Simulation summary

The (10-10) facet of ScCuSi [No. 189] (d$_{slab}$ = 5.5 Å) was studied in PET-OMAD-S (machine-learned potential), where its γ$_{surf}$ equals 2.00 J m-2.

Ba$_2$Sr$_2$HfNbTi$_2$O$_{12}$ [No. 115] was studied in DFT (r2SCAN) (remark: doubtful), where its near-Fermi-level density of states (DOS, window half-width ≈ 0.4 eV) equals 0.174 states/eV per atom.